Calculated properties

* Cd7S6Se in R3m, -1.5% biaxial strain in the (0001) plane: PW91 calculated minimum direct band gap 0.714 eV
* ordered Si$_{0.5}$Ge$_{0.5}$ in I-4m2, +3% strain applied along the [110] axis: Tersoff (force field) cell volume per atom 22 Å³/atom